When a Ga atom (bonded to 4 O; 3.95 Å from the defect) at an O vacancy holding one H (charge +1; as H on metal; the missing O was bonded to 1 Ga and 2 Zn; nearest metals Zn at 1.9 Å, Zn at 2.1 Å, Ga at 2.1 Å, Zn at 2.8 Å and In at 3.3 Å) in amorphous InGaZnO4 is calculated with LAK on r2SCAN geometries (remark: such values missed their lab check; a learned potential made the glass; includes a lasting rearrangement of the glass), the ⁷¹Ga quadrupole coupling C_Q (eQV_zz/h) is -14.0 MHz. When a Ga atom (bonded to 5 O; 3.81 Å from the defect) at an O vacancy holding two H (charge +2; as one H on metal and a hydroxyl; the missing O was bonded to 3 Ga; nearest metals Ga at 1.8 Å, Ga at 1.9 Å, Ga at 2.4 Å, Ga at 3.1 Å and Ga at 3.5 Å) in amorphous Ga2O3 is calculated with LAK on r2SCAN geometries (remark: such values missed their lab check; a learned potential made the glass), the ⁷¹Ga quadrupole coupling C_Q (eQV_zz/h) is 15.4 MHz.